Computed values

[r2SCAN+rVV10] F-Si(100) surface (2×1, 1 F on each dimer atom), etch step (*Si)2(*SiF)SiF + H2O(g) → (*Si)2SiF(OH) + *SiHF (H2O breaking the Si-Si dimer bond), 1.18 nm² slab model: change in outward dipole moment per cell from the initial surface to the transition state = 0.57 e Å, q_Hirshfeld(reacting O, TS) = -0.12 e, q_Hirshfeld(reacting H, TS) = 0.13 e, change in the slab's outward dipole per simulation cell from the unreacted surface to the products before desorption = 0.34 e Å